Calculated properties

When a (001) slab of iridium oxide IrO₂ (#136) (8.0 Å film) is calculated with PBE, the surface energy γ is 2.45 J m-2.

When the MnP-type NiGe(010) surface (5.1 Å film) is calculated with PBEsol, the surface energy γ is 1.67 J m-2.

When the hexagonal close-packed La(0001) surface (9.1 Å film) is calculated with PBE, the surface energy γ is 0.75 J m-2.

When the (100) surface of CrFeAs (P4/nmm) (3.6 Å film) is calculated with MACE-MPA-0 (machine-learned potential), the surface energy γ is 1.23 J m-2.

When the (11-20) surface of AlBNP (P3m1) (9.5 Å film) is calculated with r2SCAN, the surface energy γ is 1.38 J m-2.

When the (010) surface of ZrTiSi2 (Pmc21) (5.1 Å film) is calculated with PBEsol, the surface energy γ is 2.50 J m-2.

When a (101) slab of PtAl intermetallic (#123) (12.8 Å film) is calculated with LDA (remark: doubtful: it includes the strain energy of another functional's geometry), the surface energy γ is 1.49 J m-2.

We ran PBE+D3 on a (112̄0) slab of CdAg intermetallic (#187) (6.0 Å film) (remark: doubtful: it includes the strain energy of another functional's geometry) and found that its surface energy γ is 1.16 J m-2.

When the Zn₂SO(010) surface (#8) (15.6 Å film) is calculated with PBE (remark: doubtful: it includes the strain energy of another functional's geometry), the surface energy γ is 0.40 J m-2.

We ran r2SCAN+rVV10 on a (100) slab of platinum palladium silicide PtPdSi (#119) (12.1 Å film) (remark: doubtful: it includes the strain energy of another functional's geometry) and found that its surface energy γ is 1.62 J m-2.

When the (010) surface of InGaAl2N4 (Cm) (4.8 Å film) is calculated with PBE+D3(BJ) (remark: doubtful: it includes the strain energy of another functional's geometry), the surface energy γ is 2.08 J m-2.

When the TiSiN₂O(010) surface (#9) (8.7 Å film) is calculated with TPSS (remark: doubtful: it includes the strain energy of another functional's geometry), the surface energy γ is 1.53 J m-2.

When the fcc In(110) surface (10.1 Å film) is calculated with PET-OMAD-S (machine-learned potential), the surface energy γ is 0.47 J m-2. Experimentally, In (I4/mmm) has a mean surface energy of 0.63 J/m² (generally measured just below melting point).

We ran MACE-MPA-0 (machine-learned potential) on the TiSiO₄(100) surface (#31) (8.4 Å film) and found that its surface energy γ is 1.29 J m-2.

We ran r2SCAN on a (112̄0) slab of RuPt intermetallic (#187) (6.8 Å film) and found that its surface energy γ is 2.46 J m-2.

When the B20-type MnGe(001) surface (7.1 Å film) is calculated with PET-OMat-S (machine-learned potential), the surface energy γ is 1.25 J m-2.